Computed values

| crystal | symmetry | method | result |
|---|---|---|---|
| frolovite (calcium tetrahydroxyborate) | - | r2SCAN+rVV10 | single-crystal elastic constant C11 95.9 GPa; single-crystal elastic constant C12 45.2 GPa; single-crystal elastic constant C13 31.0 GPa; single-crystal elastic constant C22 92.4 GPa; single-crystal elastic constant C23 25.7 GPa; single-crystal elastic constant C33 79.4 GPa |
| spinel Co2CuSe4 | Fd-3m | r2SCAN | single-crystal elastic constant C11 157 GPa; single-crystal elastic constant C12 74.8 GPa; single-crystal elastic constant C44 36.3 GPa |